First-principles data

Calculations on a W-for-Cr substitution in CrFeAl$_2$ (P4/mmm) (1-in-8 replacement) with SevenNet-0 (machine-learned potential) yield a substitution energy of -0.02 eV.

Calculations on a Ge-for-Al substitution in Ga$_3$AlAs$_4$ (Pmm2) (1-in-4 replacement) with PBE+D3(BJ) (remark: doubtful: it includes the strain energy of another functional's geometry) yield a substitution energy of 1.58 eV.

With PET-OMAD-S (machine-learned potential), we obtain for P substituting for Sn (10-fold site) in Au2CdHfSn2 (R3m) (1 in 8) a substitution energy of 0.75 eV.

Calculations on an In-for-Cd substitution in chalcopyrite CdSiAs$_2$ (I$\bar{4}$2d) (1-in-8 replacement) with MACE-MPA-0 (machine-learned potential) yield a substitution energy of 0.08 eV.

With PBEsol, we obtain for a S-for-N substitution (site 4 of 4) in α-Si$_3$N$_4$ (P31c) (1-in-16 replacement) a substitution energy of 4.56 eV.

With PET-OMat-S (machine-learned potential), we obtain for a Pb-for-In substitution (site 2 of 4) in In$_4$AlP$_5$ (Cm) (1-in-12 replacement) a substitution energy of 1.32 eV.

With LDA, we obtain for a Ta-for-W substitution in WMoSe$_4$ (P$\bar{6}$m2) (1-in-4 replacement) (remark: doubtful: it includes the strain energy of another functional's geometry) a substitution energy of -0.59 eV.

Calculations on Sn substituting for As in Al2AsSb (P-4m2) (1 in 8) with PBEsol+D3(BJ) (remark: doubtful: it includes the strain energy of another functional's geometry) yield a substitution energy of 1.63 eV.

With MACE-MPA-0+D3(BJ) (machine-learned potential), we obtain for an In-for-Cd substitution in BaCdAsF (P4/nmm) (1-in-8 replacement) a substitution energy of -0.09 eV.

With RPBE, we obtain for an In-for-Ge substitution in HfGeO$_4$ (Cmmm) (1-in-4 replacement) (remark: doubtful: it includes the strain energy of another functional's geometry) a substitution energy of 1.28 eV.

Calculations on B substituting for N (next to 2 Hf and 4 Zr) in Hf3ZrN4 (P4/mmm) (1 in 16) with SevenNet-0 (machine-learned potential) yield a substitution energy of 1.61 eV.

Calculations on a Mg-for-In substitution in AuAgIn (F$\bar{4}$3m) (1-in-8 replacement) with PBEsol yield a substitution energy of -0.25 eV.